- MnTi3N4 (R-3m): DFT (r2SCAN) maximum local magnetic moment 3.89 μ_B, spontaneous magnetization 0.00 T, magnitude of the spin polarisation of the Fermi-level density of states 0.0 %, lowest energy among non-FM spin configurations, referenced to FM -32 meV per magnetic atom
- Fe₃CrO₆ (iron chromium oxide) (#155): r2SCAN+U maximum local magnetic moment 3.93 μ_B, spontaneous magnetization 0.00 T, lowest energy among non-FM spin configurations, referenced to FM -197 meV per magnetic atom
- BaCoN (barium cobalt nitride) (#131): DFT (r2SCAN) maximum local magnetic moment 1.47 μ_B, spontaneous magnetization 0.00 T, magnitude of the spin polarisation of the Fermi-level density of states 0.0 %, lowest energy among non-FM spin configurations, referenced to FM -329.4 meV per magnetic atom
- Sc₃CoNi₂Sb₃ (scandium cobalt nickel antimonide) (#119): DFT (r2SCAN) maximum local magnetic moment 1.13 μ_B, spontaneous magnetization 0.04 T, magnitude of the spin polarisation of the Fermi-level density of states 28 %